Computed values

- HfZr4N5 (I4/m), (110) surface, ending in ZrN over ZrN and HfN: r²SCAN surface energy 2.27 J/m2
- bismuth oxysulphide (101) (I4/mmm, tetragonal), Bi termination above O: r²SCAN surface energy 0.43 J/m2
- Ba4Mn3O10 (Cmce), (001) surface, ending in half a plane of O over BaMnO2, Ba, 2 O, Mn, 2 O, Ba, BaMnO2, 2 O and Mn: r²SCAN+U surface energy 0.90 J/m2
- calcium molybdenum oxide (110) (C2/m, monoclinic), O termination above O and Ca: r²SCAN surface energy 0.27 J/m2
- LaMg₄Pd (001) (Pmma, orthorhombic), La termination above 2 Mg: r²SCAN surface energy 0.96 J/m2
- Cu4O3 (I41/amd), (100) surface, ending in half a plane of Cu over Cu2O3: r²SCAN surface energy 0.99 J/m2
- barium fluorozirconate (201) (Cmme, orthorhombic), 4 F termination above 2 F: r²SCAN surface energy 0.36 J/m2
- C7H7NO5U (P-1), (01-2) surface, ending in H (out of O2H3) over O2H2 (out of O2H3) and C: r²SCAN+rVV10 surface energy 0.16 J/m2
- CeHf₇O₁₆ (100) (P1̄, triclinic), O termination above O and 2 O: r²SCAN surface energy 1.43 J/m2
- ScTiSbO₆ (101̄2) (P3̄1c, trigonal), 2 O termination above 2 O and TiSb: r²SCAN surface energy 1.00 J/m2
- Ho₂CdGe₂ (110) (P4/mbm, tetragonal), half a plane of Cd termination above Ho: r²SCAN surface energy 1.25 J/m2
- CuAl (100) (C2/m, monoclinic), Cu termination above Al: r²SCAN surface energy 0.83 J/m2
- CuMn(PO₄)₂ (011) (P2₁/m, monoclinic), O termination above Cu and O: r²SCAN surface energy 0.67 J/m2
- HgCdO2 (R-3m), (01-12) surface, ending in O over HgCd: r²SCAN surface energy 0.42 J/m2
- Na2TiGeO5 (P4/nmm), (100) surface, ending in half a plane of Na over O: r²SCAN surface energy 1.07 J/m2
- Sr2Pt2Cd (Immm), (101) surface, ending in half a plane of Cd over Sr: r²SCAN surface energy 0.80 J/m2
- Gd2MoO6 (C2/c), (010) surface, ending in 2 O over 2 O, 2 O and 3 Gd: r²SCAN surface energy 1.07 J/m2
- NiPt₃ (101) (I4/mmm, tetragonal), half a plane of Ni termination above Pt: r²SCAN surface energy 1.92 J/m2
- AgNb₃O₈ (011) (Ibam, orthorhombic), O termination above O and 2 O: r²SCAN surface energy 0.90 J/m2
- zinc(II) sulfate (110) (Cmcm, orthorhombic), half a plane of Zn termination above O: r²SCAN surface energy 0.68 J/m2
- lead monoselenide (001) (Cmcm, orthorhombic), half a plane of PbSe termination above PbSe: r²SCAN+rVV10 surface energy 0.50 J/m2
- VRhZn (100) (P4/nmm, tetragonal), VRhZn termination above VRhZn: r²SCAN surface energy 2.39 J/m2
- La5RuSn2 (Pbam), (100) surface, ending in La over La and Sn: r²SCAN surface energy 0.75 J/m2
- MnPt2Cu (P4/mmm), (111) surface, ending in MnPt2Cu over MnPt2Cu: r²SCAN surface energy 1.70 J/m2